DFT results

According to HSE06-D3(BJ)//r²SCAN+rVV10, the reaction O-H* + La(iPrCp)3 → O-La(iPrCp)2* + iPrCpH (first ligand exchange) on OH-terminated α-cristobalite SiO2(101) with 4.9 OH nm⁻² as single silanols (1.63 nm² cell) (remark: r2SCAN+rVV10 missed its lab check on barriers; crowded by its periodic images) has a forward barrier from the adsorbed state of 0.73 eV, a transition-state energy relative to the separated reactants of -1.11 eV and a reverse activation barrier E_a,r with respect to the adsorbed products of 0.59 eV.
At the HSE06-D3(BJ)//r²SCAN+rVV10 level, the reaction BH3(g) → BH2* + H* (dissociative adsorption) at two bonded surface atoms (bare C and bare C) on otherwise hydrogen-terminated diamond(110) (1.07 nm² cell) (remark: r2SCAN+rVV10 missed its lab check on barriers) shows an E_a (relative to the adsorbed state) of 0.03 eV, a transition-state energy relative to the separated reactants of -1.47 eV and an activation energy for the back reaction of 1.83 eV.
At the RPBE//r²SCAN+rVV10 level, the reaction Si(SiH3)4(g) → Si(SiH3)3* + SiH3* (dissociative adsorption; Si(SiH3)3 goes to the Ge adatom and SiH3 to the Ge rest atom) at an adatom and the nearest rest atom (bare Ge and bare Ge) on clean Ge(111)-2×2 with adatoms (1.66 nm² cell) (remark: r2SCAN+rVV10 missed its lab check on barriers) shows an E_a (relative to the adsorbed state) of 0.66 eV, a transition-state energy relative to the separated reactants of 1.05 eV, an activation energy for the back reaction of 1.51 eV and an overall energy barrier (largest rise from any state to a later one) of 1.05 eV.
According to r²SCAN+rVV10, the reaction N-SiHCl2* + H → N-SiCl2* + H2 (hydrogen abstraction by a radical; following N-H* + SiHCl3 → N-SiHCl2* + HCl; the grafted Si is bonded to one NH of the surface) on β-Si3N4(0001) (NH2: 6.0/nm², NH: 6.0/nm²) (1.50 nm² cell) (remark: not checked against measurements; no saddle was found) has an E_a from the initial state of the path of 0.00 eV and an overall energy barrier including desorption (largest rise from any state to a subsequent one) of 0.05 eV.